Simulation summary

crystal; space group; case; theory; result
intermetallic MnPtCu₂; P4/mmm, #123; pressurized to 5 GPa; DFT-HSE06; magnetic moment 1.19 μB per atom
VCoGe₂ (vanadium cobalt germanide); P4/nmm, #129; (001) biaxial strain, ε = -0.5%; DFT-HSE06; calculated band gap 0.00 eV
ordered Ga₀.₂₅Al₀.₇₅P₀.₅As₀.₅; C2, #5; -; BEEF-vdW; calculated band gap 1.40 eV
K₂SnI₆ (potassium tin iodide); P2₁/c, #14; -; DFT-r2SCAN; "density 4.146 g/cm³; mean distance to the nearest neighbour 3.043 Å; lattice constant a 8.044 Å; lattice constant b 8.369 Å; lattice constant c 13.89 Å; β of the conventional cell 124.8 °"